- Y2Sc2InN5 (space group R3m): PET-OMat-S+D3(BJ) (machine-learned potential) C44 104.8 GPa, Poisson's ratio νH in the Hill approximation 0.236, longitudinal sound velocity vl (polycrystalline) 7.511 km/s, polycrystalline transverse sound velocity 4.417 km/s, elastic-constant Debye temperature TD 623.8 K